Zn3Al5 (space group P2/m, #10), tin dopant on a zinc site (next to 8 Al and 4 Zn), 1 in every 12 substituted by DFT (r2SCAN) (remark: doubtful: the k-mesh, or the interpolation on it, may be too coarse) → D(E) averaged from about 0.4 eV below to about 0.4 eV above E_F 0.317 states/eV per atom
Ca2H2ClBr (space group P4mm), Se substituting for Cl, 1 in 4 by PBE+D3(BJ) → a 3.841 Å, c-axis lattice parameter 7.167 Å, mean distance between the dopant and its 8 nearest neighbours 2.913 Å, volume change per atom 0.687 %
RuPdZnPb (space group P4mm) by PW91 (remark: doubtful: it includes the strain energy of another functional's geometry) → E_form 0.06 eV per atom
SrPbTiSnO6 (space group F-43m, #216) by DFT (PBE) (remark: doubtful) → electron effective mass m* 0.45 mₑ
(001)-oriented rutile TiO2 surface, 4.5-Å-thick slab by WC (remark: doubtful: it includes the strain energy of another functional's geometry) → surface formation energy 2.11 J/m²; vs observed: TiO2 (rutile, P42/mnm): mean surface energy 2.2 J/m² (surface enthalpy)
MgZn3O4 (space group Pm-3m, #221) by DFT (PBE) → static dielectric constant ε_0 23.0
SrHfZn3CdSb4 (space group Pm, #6) by DFT (PBEsol) → E_form -0.21 eV per atom
3R-NbS2, 2D sheet, 5-layer by rev-vdW-DF2 → mean nearest-neighbour (NN) spacing 2.477 Å, separation of the outermost nuclei along the surface normal 27.34 Å, avg. interlayer spacing 6.049 Å
LaSi2NbO8 (space group I-4m2, #119), neutral silicon vacancy (site 2 of 2), 36-atom supercell by DFT (PBEsol) → calculated largest energy gap near the Fermi level 1.335 eV, calculated E_LUMO − E_HOMO 1.335 eV
Pt2STe2Se (space group P3m1, #156) by PBE+D3(BJ) → theoretical density 10.04 g/cm3, mean nearest-neighbour (NN) spacing 2.576 Å, a 3.879 Å, c-axis lattice parameter 9.595 Å, mean separation ⟨d⟩ between selenium and its 3 closest neighbors 2.575 Å, mean separation ⟨d⟩ between tellurium and its 3 closest neighbors 2.640 Å
W2Si3Ge (space group Amm2, #38) by MACE-MPA-0 (machine-learned potential) → G_VRH 179.4 GPa, VRH Young's modulus 440.8 GPa
NaSrIn3P4 (space group P-43m), neutral P-on-In antisite, 36-atom cell by PBE0 → calculated largest energy gap near the Fermi level 0.834 eV, calculated E_LUMO − E_HOMO 0.834 eV
(100)-oriented TlGaSe2 surface (space group I4/mcm, #140), 11.7-Å-thick slab by DFT (LDA) → surface formation energy 0.28 J/m²
(100)-oriented ZrO2 surface (space group P4_2/nmc, #137), 5.4-Å-thick slab by DFT (PBEsol) → electron affinity (EA) 2.18 eV; vs observed: ZrO2 (phase not stated): electron affinity 2.07 eV
NbC (space group F-43m), (110) surface, 8.6 Å film by PW91 → D(E) averaged from about 0.2 eV below to about 0.2 eV above E_F 0.402 states/eV per atom
Ag2Mg3Zn (space group P6_3/mmc, #194) by DFT (r2SCAN) → D(E) averaged from about 0.4 eV below to about 0.4 eV above E_F 0.250 states/eV per atom, highest Γ-point phonon frequency of the simulation cell 413.1 cm⁻¹
LaNi2Si (space group R-3m, #166) by MACE-MPA-0 (machine-learned potential) → E_form -0.66 eV per atom
FeTaS4 (space group P-6m2, #187) by PBE+D3(BJ) → D(E) averaged from about 0.4 eV below to about 0.4 eV above E_F 0.579 states/eV per atom, spin polarisation in the vicinity of the Fermi level -13.41 %, maximum local spin moment 1.527 μB
ReSTe (space group P63mc) by MS2 → D(E) averaged from about 0.2 eV below to about 0.2 eV above E_F 0.756 states/eV per atom
(100)-oriented ε-Ti2N surface (space group P4_2/mnm, #136), 12.4-Å-thick slab by optB86b-vdW (remark: doubtful: it includes the strain energy of another functional's geometry) → surface formation energy 3.12 J/m²
Co3Pt2Ni3 (space group Pmmm, #47) by DFT (PBE) (remark: doubtful: it includes the strain energy of another functional's geometry) → E_form -0.05 eV per atom
(11-20)-oriented Ti2InC surface (space group P6_3/mmc, #194), 7.8-Å-thick slab by DFT (PBEsol) → E_vac − E_F 3.44 eV
(11-20)-oriented Li2ClI surface (space group R-3m, #166), 10.0-Å-thick slab by hybrid DFT (HSE06) → ionization potential 6.46 eV
Al2Cu (space group P-3m1, #164), +2% biaxial epitaxial strain on (0001), i.e. {111} referred to the cubic parent cell by DFT (PBE) (remark: doubtful) → D(E) averaged from about 0.4 eV below to about 0.4 eV above E_F 0.298 states/eV per atom